DFT results

Crystal & Symmetry & System & Theory & Result \\
\hline
triclinic C$_{17}$H$_{14}$FIO$_{2}$S & P$\bar{1}$, No. 2 & - & r²SCAN+rVV10 & 3p-projected electron count per S site in the occupied bands 2.7; DOS-weighted average of E − E$_{VBM}$ over occupied S 3p states -5.16 eV; 5p-projected electron count per I site in the occupied bands 4.9; DOS-weighted average of E − E$_{VBM}$ over occupied I 5p states -1.68 eV; 2p-projected electron count per F site in the occupied bands 5.2; DOS-weighted average of E − E$_{VBM}$ over occupied F 2p states -6.27 eV \\
orthorhombic La$_{7}$GdO$_{12}$ & I2$_{1}$2$_{1}$2$_{1}$, No. 24 & 155Gd Mössbauer spectrum & r2SCAN meta-GGA & isomer shift δ at the Gd site referred to a source embedded in SmPd$_{3}$ 0.52 mm/s; quadrupolar coupling constant at the Gd nucleus -4.01 mm/s; gadolinium electric field gradient (V$_{zz}$) -9.10 ×10²¹ V/m²; asymmetry parameter of the electric field gradient at Gd 0.12 \\